Calculated properties

- aluminium thiophosphate in P-42c, F<sub>S</sub>: HSE06 hybrid DFT transition level above valence band (+1/0) 0.81 eV, transition level below conduction band (+1/0) 2.92 eV, transition level above valence band (0/-1) 1.90 eV, transition level below conduction band (0/-1) 1.83 eV
- Sc<sub>5</sub>O<sub>2</sub> in C2/c, (5 1 0) facet, outermost layer O, subsurface 5 Sc: r2SCAN meta-GGA outer atoms move out from slab middle (O) -1.61 Å
- HgZn<sub>2</sub>Se<sub>3</sub> in Cc, Se<sub>i</sub>, growth conditions most conducive to defect formation: r2SCAN+rVV10 with HSE06 band edges formation energy with Fermi level in mid gap 2.08 eV
- Nb<sub>3</sub>Te<sub>4</sub> in P6<sub>3</sub>/m, (10-10) facet, outermost layer Nb, subsurface Te and, on the other side, outermost layer Te, subsurface 2 Te: r2SCAN+rVV10 mean surface energy 0.65 J/m², mean tensile surface stress averaged over directions 0.9 N/m
- ordered AgTe<sub>0.5</sub>S<sub>1.5</sub> in Cmc2<sub>1</sub>, (0 1 0) facet, outermost layer Ag<sub>2</sub>S<sub>2</sub>, subsurface S, from the bulk band edges: r2SCAN+rVV10 electron affinity 4.48 eV
- yttrium sesquioxide, diffusion of the Al<sub>Y</sub>-v<sub>Y</sub> complex, bixbyite, 3- charge state: HSE06 hybrid DFT (remark: this method missed its lab check) migration barrier (in all three dimensions) 2.12 eV
- GaCr(BO3)2 in R-3, (01-12) surface, ending in half a plane of B2O2 over 2 O: r2SCAN+U filled surface states above valence top 0.82 eV, empty surface states below conduction bottom 0.10 eV, tensile surface stress averaged over directions 2.0 N/m
- NiCr<sub>2</sub>Se<sub>4</sub> in C2/m, (1 0 0) facet, outermost layer half a plane of Ni, subsurface Se: r2SCAN meta-GGA moment within spheres of topmost atoms (Ni) 0.93 μB, moment within spheres of topmost atoms (Cr) 2.80 μB